First-principles data

gaseous SiH2(SMe2), name: (dimethyl sulfide)dihydridosilicon
functional: binary-encounter-Bethe (BEB) theory on Hartree-Fock orbitals with an ωB97M-V threshold
remark: not checked against measurements
total electron-impact ionization cross section at 50 eV: 13.8 Å²
total electron-impact ionization cross section at 70 eV: 13.9 Å²
total electron-impact ionization cross section at 100 eV: 13.1 Å²
total electron-impact ionization cross section at 200 eV: 9.83 Å²
total electron-impact ionization cross section at 500 eV: 5.54 Å²
total electron-impact ionization cross section at 1000 eV: 3.30 Å²

fluorinated β-Ga2O3(010), with 11.6 F per nm², ligand transfer F* + Hhfac → hfac* + HF, which hands hfac to a top Ga atom (originally bonded to 3 F and 2 O), 1.37 nm² cell
functional: r2SCAN+rVV10
remark: this method missed its lab check on barriers; a lower path may exist; the surface is metastable, as it has a lower form
activation barrier (from the adsorbed state): 0.68 eV
transition-state energy (relative to the separated reactants): -0.82 eV
reverse barrier (from the adsorbed products): 0.67 eV
overall barrier (largest rise from any state to a later one, desorption included): 0.94 eV

adsorbed SiH3SiH2 on the silicon-terminated (210) surface of HfSi (indexed with b < c < a)
functional: rev-vdW-DF2
remark: this method missed its lab check
formation energy (against SiH4(g) and H2(g)): -1.87 eV

rutile germanium dioxide, point defect Si_i, in the lowest-lying minimum on its diffusion path
functional: HSE
remark: not checked against measurements
lowest principal value of the elastic dipole (positive if it expands the crystal) (charge +4, Fermi level at the valence band top): 21.7 eV
middle principal value of the elastic dipole (positive if it expands the crystal) (charge +4, Fermi level at the valence band top): 27.5 eV
highest principal value of the elastic dipole (positive if it expands the crystal) (charge +4, Fermi level at the valence band top): 39.6 eV

vapor-phase exchange reaction of MoOCl4 with SiH3N(CH3)2 yielding MoO(N(CH3)2)Cl3 + SiH3Cl
functional: ωB97M-V//ωB97X-D3(BJ)
remark: not checked against measurements
reaction enthalpy at 298 K: -88.9 kJ/mol
Gibbs energy of reaction at 100 °C and 1 bar: -88.0 kJ/mol
Gibbs energy of reaction at 200 °C and 1 bar: -87.2 kJ/mol
Gibbs energy of reaction at 300 °C and 1 bar: -86.4 kJ/mol
Gibbs energy of reaction at 400 °C and 1 bar: -85.4 kJ/mol

gaseous WO2(NMe2), name: (dimethylamido)dioxotungsten
functional: binary-encounter-Bethe (BEB) theory on Hartree-Fock orbitals with an ωB97M-V threshold
remark: not checked against measurements; Hartree-Fock's electronic state may differ from DFT's
electron-impact ionization rate coefficient (Maxwellian electrons, kT = 2 eV): 2.2e-16 m³/s
electron-impact ionization rate coefficient (Maxwellian electrons, kT = 3 eV): 1.9e-15 m³/s
electron-impact ionization rate coefficient (Maxwellian electrons, kT = 5 eV): 1.4e-14 m³/s
electron-impact ionization rate coefficient (Maxwellian electrons, kT = 10 eV): 8e-14 m³/s

pair of neutral Ar and Ta atoms in vacuum, spin-polarized (unrestricted), lowest state found
functional: scalar-relativistic r2SCAN
expectation value of S² (1.3 Å apart): 3.76
expectation value of S² (1.4 Å apart): 3.76
expectation value of S² (1.5 Å apart): 3.77
expectation value of S² (1.6 Å apart): 3.77
expectation value of S² (1.8 Å apart): 3.79
expectation value of S² (2 Å apart): 3.78

layered hexagonal Al0.67Sc0.33N alloyed with Y (16.7% of the cation sublattice), flat layers imposed, fully relaxed Al24Sc16Y8N48 supercell, one special quasi-random structure
functional: GGA-PBEsol
remark: not checked against measurements
energy relative to the wurtzite phase: 58.1 meV per formula unit